When NiPd₃Ge₄ (space group Cc) is calculated with r2SCAN+rVV10 (remark: doubtful: it includes the strain energy of another functional's geometry), the ΔEf is -0.37 eV atom⁻¹. We ran HISS on SrAs (space group Immm) and found that its calculated lowest direct band-gap energy E_dir is 1.397 eV. When a (110)-oriented surface of NiAu₂ (space group I4/mmm) (4.0 Å film) is calculated with DFT-LDA (remark: doubtful: it includes the strain energy of another functional's geometry), the specific surface energy is 2.10 J/m^2. We ran OFR2 on a neutral tungsten monovacancy (site 3 of 3) in W₃MoS₂Te₆ (space group Pmm2) (24-atom cell, from the pure elements) (remark: doubtful: it includes the strain energy of another functional's geometry) and found that its formation enthalpy is 2.32 eV. When a (110) surface slab of Ti₅Ru₃ (about 9 Å thick, with Fe for the outermost Ru) is calculated with DFT (PBEsol), the vacuum work function is 4.17 eV. We ran DFT (PBEsol) on Cr₂Pd₅Pt (space group I4/mmm) (remark: not the ground state) and found that its N(E) within ~0.4 eV of EF is 1.206 states/eV per atom, its spin polarization P close to the Fermi level is 53.90 %, its VRH shear modulus G is 91.75 GPa, its Hill Young's modulus EH is 239.9 GPa, its highest spin magnetic moment among all atomic sites is 2.668 Bohr magnetons and its magnetocrystalline anisotropy energy (MAE, easy axis positive) is 0.349 meV/atom. We ran DFT (PBEsol) on a (100)-oriented surface of Mg₃MnO₄ (space group I4/mmm) (6.4 Å film) (remark: not the ground state) and found that its specific surface energy is 0.88 J/m^2. When the (110) surface of Y4AgAl3 (space group P4/mmm) (5.0 Å film) is calculated with r2SCAN meta-GGA, the specific surface energy is 1.11 J/m^2. When a neutral manganese monovacancy in Mg₃MnN₃ (space group Cmcm) (28-atom cell) is calculated with DFT (PBEsol), the total spin magnetic moment of the cell is 1 Bohr magnetons and the highest spin magnetic moment among all atomic sites is 0.769 Bohr magnetons. We ran EAM (force field) on Ag5Cu2Au (space group Pmm2) and found that its polycrystalline transverse sound velocity is 1.763 km/s and its θD from elastic constants is 234.8 K. When Zr₃Ta₂C₅ (space group C2/m) is calculated with r2SCAN meta-GGA, the volume is 12.2 Å3/atom. When Sr₃CaZr₄O₁₂ (space group P-42m) is calculated with r2SCAN meta-GGA (remark: doubtful), the hole effective mass mh* harmonically averaged over directions is 2.885 m0. When a (001)-oriented surface of NbIr (space group P2₁/m) (4.9 Å film) is calculated with SevenNet-l3i5 (machine-learned potential), the specific surface energy is 1.95 J/m^2. We ran r2SCAN-L on Se substituting for N in HfN (space group P63/mmc) (1 in 24) and found that its N(E) within ~0.4 eV of EF is 0.259 states/eV per atom. We ran optPBE-vdW on a copper-on-magnesium substitution (12-fold site) in anticotunnite Mg₂Si (1 in 16) and found that its substitution energy is 0.30 eV. When KTl2AgH4 (space group Imm2) is calculated with HSE06 hybrid DFT, the volume is 19.8 Å3/atom.